| compound | symmetry | theory | modulus of rigidity (G) [GPa] | modulus of elasticity in tension [GPa] |
|---|---|---|---|---|
| CaY8Bi7Te24 | R3m | r²SCAN | 9 | 24 |
| LiSn4S8 | F-43m | r²SCAN | 22 | 58 |
| LaPtGe | P63/mmc | r²SCAN | 32 | 87 |
| Sr2TaO4 | I4/mmm | r²SCAN+rVV10 | 68 | 178 |
| LaScZr2S6 | C2/m | r²SCAN | 43 | 106 |
| Ba31Se32 | Amm2 | r²SCAN+rVV10 | 21 | 53 |
| K3Sr5Ge4Ta4O24 | P4/mmm | r²SCAN | 127 | 310 |
| ScTiCo2Si2 | P2_1/m | r²SCAN | 90 | 224 |
| Mg3Sc6Hf2Te16 | R3m | r²SCAN+rVV10 | 16 | 43 |
| Ni4TlPb4Bi8 | P21 | r²SCAN | 6 | 16 |
| VWHg | Pbcm | r²SCAN | 56 | 147 |
| CuSeO4 | P-1 | r²SCAN | 25 | 62 |
| Ti4Fe3Co | R-3m | r²SCAN | 89 | 222 |
| CuBeP | P4/nmm | r²SCAN | 62 | 160 |
| LiMgVO4 | I-4 | r²SCAN+U | 28 | 71 |
| MnCu3P2 | R-3m | r²SCAN | 28 | 72 |
| Cu29Se16 | P-1 | r²SCAN | 11 | 30 |
| Hf5GaSb3 | P6_3/mcm | r²SCAN | 74 | 185 |
| MnO2 | Pbca | r²SCAN | 124 | 312 |
| Ag4CrF7 | P2_1 | r²SCAN | 7 | 19 |
| CuVMoTeO8 | P-1 | r²SCAN | 18 | 45 |
| Ba5Sr2O5(O2)2 | I4/mmm | r²SCAN | 39 | 99 |
| CsCuTiSeS2 | Pnma | r²SCAN+rVV10 | 22 | 54 |
| Cd4ZnO5 | R3m | r²SCAN | 17 | 49 |